La4As3P (Pm-3m)
functional: PBEsol
mass density: 6.002 g/cc
mean nearest-neighbour distance: 3.039 Å
cell length a: 6.077 Å
average nearest-neighbor distance around P (CN = 6): 3.039 Å
average nearest-neighbor distance around As (CN = 6): 3.039 Å

Ca$_6$AsP$_2$I$_3$ (C2/m)
functional: PBEsol
mass density: 3.611 g/cc
mean nearest-neighbour distance: 2.954 Å
cell length a: 7.407 Å
lattice parameter b: 12.83 Å
unit-cell edge length c: 7.742 Å
interaxial angle β in the conventional cell: 108.6 degrees

3C-silicon carbide, +1.2% uniaxial strain along [110]
functional: PBEsol
mass density: 3.178 g/cc
mean nearest-neighbour distance: 1.891 Å
d$_{min}$(Si–first shell): 1.891 Å
longest Si–neighbour distance in the first coordination sphere: 1.899 Å
mean ε$_{trans}$: -0.194 %
expt.: unstrained SiC (3C, F-43m): density 3.21 g/cm³

Mg$_2$SiS$_4$ (Fd$\bar{3}$m)
functional: PBEsol
mass density: 2.621 g/cc
mean nearest-neighbour distance: 2.271 Å
cell length a: 10.13 Å
mean distance between the S site and its first-shell neighbors: 2.160 Å

zinc-blende aluminum antimonide
functional: PBEsol
mass density: 4.209 g/cc
mean nearest-neighbour distance: 2.671 Å
cell length a: 6.168 Å
average distance from the Sb site to its 4 nearest neighbors: 2.671 Å
expt.: density 4.22 g/cm³ (zincblende), a = 6.136 Å (sphalerite, 298 K)

AuCu3-type YIn$_3$ (Pm$\bar{3}$m), +1.5% biaxial strain in the (001) plane
functional: PBEsol
mass density: 7.411 g/cc
mean nearest-neighbour distance: 3.237 Å
d$_{min}$(Y–first shell): 3.237 Å
longest Y–neighbour distance in the first coordination sphere: 3.277 Å
(001) out-of-plane strain: -0.955 %

defect chalcopyrite mercury thiogallate (I$\bar{4}$)
functional: PBEsol
mass density: 5.005 g/cc
mean nearest-neighbour distance: 2.322 Å
cell length a: 5.511 Å
unit-cell edge length c: 10.23 Å
average distance from the Hg site to its 4 nearest neighbors: 2.539 Å
expt.: density 5 g/cm³ (defect chalcopyrite), a = 5.507, c = 10.23 Å (defect chalcopyrite, 298 K)

GaAlSb$_2$ (P$\bar{4}$m2)
functional: PBEsol
mass density: 4.890 g/cc
mean nearest-neighbour distance: 2.655 Å
cell length a: 4.341 Å
unit-cell edge length c: 6.131 Å
average distance from the Sb site to its 4 nearest neighbors: 2.657 Å

ScTiN$_2$ (P4/nmm), 2 + 2 superlattice
functional: PBEsol
mass density: 4.942 g/cc
mean nearest-neighbour distance: 2.107 Å
cell length a: 3.064 Å
unit-cell edge length c: 8.648 Å
average nearest-neighbor distance around Ti (CN = 6): 2.144 Å
average nearest-neighbor distance around Sc (CN = 6): 2.186 Å

Ga$_2$AsN (P$\bar{4}$m2)
functional: PBEsol
mass density: 5.779 g/cc
mean nearest-neighbour distance: 2.133 Å
average nearest-neighbor distance around As (CN = 4): 2.368 Å
average nearest-neighbor distance around N (CN = 4): 2.055 Å

α-magnesium metal
functional: PBEsol
mass density: 1.796 g/cc
mean nearest-neighbour distance: 3.148 Å
cell length a: 3.188 Å
unit-cell edge length c: 5.106 Å
average distance from the Mg site to its 12 nearest neighbors: 3.168 Å
expt.: density 1.74 g/cm³ (HCP, 298 K), a = 3.2 Å (hcp)

HfZrW$_2$N$_4$ (I$\bar{4}$m2)
functional: r2SCAN
mass density: 13.18 g/cc
mean nearest-neighbour distance: 2.189 Å
cell length a: 4.451 Å
unit-cell edge length c: 8.817 Å
average distance from the W site to its 6 nearest neighbors: 2.210 Å

CdZn$_3$O$_4$ (P$\bar{4}$3m)
functional: PBEsol
mass density: 6.058 g/cc
mean nearest-neighbour distance: 2.004 Å
cell length a: 4.674 Å
average distance from the Cd site to its 4 nearest neighbors: 2.166 Å

zinc-blende ZnO, +0.75% biaxial strain in the (001) plane
functional: PBEsol
mass density: 5.718 g/cc
mean nearest-neighbour distance: 1.973 Å
d$_{min}$(Zn–first shell): 1.973 Å
longest Zn–neighbour distance in the first coordination sphere: 1.973 Å
(001) out-of-plane strain: -1.186 %
expt.: unstrained ZnO (phase not stated): density 5606 kg/m³ (hexagonal)

TiTaC$_2$ (P4/mmm)
functional: PBEsol
mass density: 10.01 g/cc
mean nearest-neighbour distance: 2.180 Å
cell length a: 3.101 Å
unit-cell edge length c: 4.361 Å
average distance from the Ta site to its 6 nearest neighbors: 2.189 Å

Na$_4$I$_3$Br (Pm$\bar{3}$m)
functional: PBEsol
mass density: 3.654 g/cc
mean nearest-neighbour distance: 3.155 Å
cell length a: 6.309 Å
average nearest-neighbor distance around I (CN = 6): 3.155 Å
average nearest-neighbor distance around Br (CN = 6): 3.155 Å